Simulation summary

formula & system & theory & remark & relative energy of substitutional Zr, referenced to the most stable Zr state there [eV] & relative energy of the substitutional Zr–vacancy pair on Cu sites, referenced to the most stable Zr state there [eV] & interstitial or interstitialcy Zr defect energy, with the most stable Zr state there as zero [eV] \\
\hline
Zr interface diffusion at the Cu(111) ∥ Ti(0001) CSL interface & domain matching at 4:3 surface unit cells, 30° twist, Ti carrying strains of -0.6% and -0.6% & PBEsol & the same calculation in r2SCAN missed its lab check; an idealized interface & 0.00 & 0.34 & 0.66 \\